Simulation summary

At the r2SCAN+rVV10 level, C12H16Cl2N4Ni (P21/c) shows a mean Bader basin volume (N) of 12.7 Å³, a mean Bader basin volume (H) of 5.2 Å³, a mean Bader basin volume (Ni) of 9.5 Å³, a mean Bader basin volume (C) of 10.8 Å³ and a mean Bader basin volume (Cl) of 31.8 Å³.
At the r2SCAN level, Sr2Ir4InGe3 (P-4m2) shows a mean Bader basin volume (Sr) of 17.1 Å³, a mean Bader basin volume (Ir) of 23.9 Å³, a mean Bader basin volume (In) of 17.1 Å³ and a mean Bader basin volume (Ge) of 16.0 Å³.
According to r2SCAN, Cu3AmTe3 (R-3) has a mean Bader basin volume (Cu) of 15.6 Å³, a mean Bader basin volume (Am) of 22.8 Å³ and a mean Bader basin volume (Te) of 34.5 Å³.
According to r2SCAN+rVV10, As2S3 (arsenious sulfide) (C2/m) has a mean Bader basin volume (As) of 16.9 Å³ and a mean Bader basin volume (S) of 25.1 Å³.